- unsupported (100) nanosheet comprising 4 cationic layers of orthorhombic Pca21-Hf0.5Zr0.5O2, c-axis polarization, alternating hafnium and zirconium planes, H2O uptake of 2 per 26 Å² per side: r²SCAN+rVV10 (remark: not checked against measurements; sensitive to the arrangement of H; the k-mesh can miss a band edge) ionization energy at the positive polar face 6.15 eV, IE of the P⁻ face 6.46 eV, EA (positive polar face) 1.57 eV, electron affinity E_vac − E_C on the side with negative bound polarization charge 1.88 eV, computed electronic band gap (counting any surface states) 4.58 eV
- vacuum-separated ZrO2 (111) slab containing 8 cation layers and constructed from the monoclinic structure (space group P21/c), 4 O replaced by 2 F apiece on each surface per 49 Å² cell: r²SCAN+rVV10 (remark: the same calculation in HSE06 missed its lab check; the k-mesh can miss a band edge) bulk-referenced ionization potential (average of the two surfaces) 9.79 eV
- a free-standing (110) film of 8 cation layers cut from tetragonal (P42/nmc) HfO2, indexed on a 3.6 × 3.6 × 5.2 Å cell, in-plane lattice relaxed, with areas as cut, bare: one-shot HSE06 on r²SCAN+rVV10 orbitals and geometries (remark: not checked against measurements; the k-mesh can miss a band edge) ionization energy averaged over both surfaces 8.48 eV, mean electron affinity of the two faces 3.04 eV, computed electronic band gap (counting any surface states) 5.45 eV
- vacuum-separated HfO2 (001) slab containing 6 cation layers and constructed from the monoclinic structure (space group P21/c), 2×1 cell, bare, doped with 1 La for Hf and 1 interstitial H per 53 Å² cell, dopants in the second cation layer: r²SCAN+rVV10 (remark: not checked against measurements; includes a lasting rearrangement of the host; includes a move of the H to the surface; the k-mesh can miss a band edge) ionisation energy I for the face near the dopant sites 7.19 eV, ionization energy at the surface far from the dopants 7.41 eV, electron affinity χ on the dopant side 3.01 eV, depth of the conduction band minimum below the vacuum level of the far face 3.23 eV, computed electronic band gap (counting any surface states) 4.18 eV